{"compound": "ScHf4Zn5", "space_group": "P4/mmm", "system": "(110) surface, 6.9 Å film", "method": "r2SCAN+SOC", "remark": "doubtful: it includes the strain energy of another functional's geometry", "specific surface energy [J/m2]": 1.81}
{"compound": "Mg4Au3Ga (110)", "space_group": "P4/mmm, #123", "system": "11.6 Å film", "method": "HSE06", "work function φ [eV]": 4.08}
{"compound": "NaO (010)", "space_group": "Immm, #71", "system": "19.4 Å film", "method": "PBEsol", "E_vac − E_CBM [eV]": 2.23}
{"compound": "Mg3Ru", "space_group": "I4/mmm", "system": "(100) surface, 10.2 Å film", "method": "r2SCAN+SOC", "remark": "doubtful: the cell's symmetry or starting geometry may have kept it from a lower structure", "electronic density of states near the Fermi level (within about 0.2 eV) [states/eV per atom]": 0.700}
{"compound": "Ba3WO6", "space_group": "P21/c, #14", "system": "nitrogen on the oxygen site (site 1 of 3), 4.17% N", "method": "HSE06", "calculated maximum bandgap in the neighbourhood of the Fermi energy [eV]": 2.632, "calculated energy separation between the highest filled and lowest empty states [eV]": 2.632, "total spin magnetic moment of the cell [μB]": 1, "largest local magnetic moment (spin contribution) [μB]": 0.678}
{"compound": "La4In2O", "space_group": "I4/mmm", "method": "PBEsol", "bulk modulus [GPa]": 57}
{"compound": "LaYO2Te", "space_group": "I4mm, #107", "system": "arsenic on the tellurium site, 1 in 5", "method": "PBEsol", "remark": "doubtful", "total spin magnetic moment of the cell [μB]": 0.369, "largest local magnetic moment (spin contribution) [μB]": 0.158}
{"compound": "β-TiCu4 (100)", "system": "6.7 Å film", "method": "PBEsol", "specific surface energy [J/m2]": 2.01}
{"compound": "Zr3Ta2Ti3Si8", "space_group": "Pm, #6", "system": "neutral zirconium-site vacancy (site 1 of 3), 32-atom cell, from the pure elements", "method": "HSE06", "remark": "doubtful: it includes the strain energy of another functional's geometry", "ΔEf [eV]": 3.51}
{"compound": "VRh3 (0001)", "space_group": "P63/mmc, #194", "system": "12.8 Å film", "method": "HSE06", "work function φ [eV]": 5.12}
{"compound": "NbIr2Co", "space_group": "P4/mmm", "system": "Mn substituting for Co, 1 in 8", "method": "r2SCAN+rVV10", "electronic density of states near the Fermi level (within about 0.4 eV) [states/eV per atom]": 0.667, "spin polarisation in the vicinity of the Fermi level [%]": -8.28, "total spin magnetic moment of the cell [μB]": 11.73, "largest local magnetic moment (spin contribution) [μB]": 3.465}
{"compound": "NbSn3S7Se", "space_group": "P3m1", "system": "Ga substituting for Sn (site 3 of 3), 1 in 9", "method": "r2SCAN+SOC", "electronic density of states near the Fermi level (within about 0.4 eV) [states/eV per atom]": 0.375}